Computed values

amorphous Ga-Zn oxide (Ga:Zn = 1:1), Ga atom (with a share of the trapped electrons; neighbours O at 1.86 and 1.94 Å; H at 1.59 Å; nearest metal Zn at 2.39 Å; 1.39 Å from the defect) at an O vacancy with one H 2.4 Å away (charge -1; as H on metal; the missing O was bonded to 1 Ga and 2 Zn; the metals nearest to the vacant site are Ga at 1.4 Å, Zn at 1.6 Å, Zn at 1.7 Å, Ga at 3.3 Å and Ga at 3.4 Å) by DFT-r2SCAN (remark: such values missed their lab check; a learned potential made the glass; metals trap two of the electrons) -> ⁷¹Ga quadrupolar coupling constant C_Q 20.4 MHz, asymmetry parameter η of the electric field gradient tensor 0.67
aq. reaction producing SiF(OH)2(OCH3) + H2O from SiF(OH)2(CH3) + H2O2, undissociated species, c = 1 mol/L, pure H2O as implicit solvent only by ωB97M-V/SMD//B3LYP-D4 (remark: checked against only a few measurements) -> change in Gibbs energy on reaction at 25 °C -320.6 kJ mol⁻¹, ΔE_elec of reaction -339.1 kJ mol⁻¹